DFT results

Task: estimate the SevenNet-0 (machine-learned potential) result for neutral interstitial hydrogen (H_i) in NbTiBa2O6 in P4/mmm (30-atom cell, μ_i = μ_i(pure element)).
Answer: defect formation energy 1.04 eV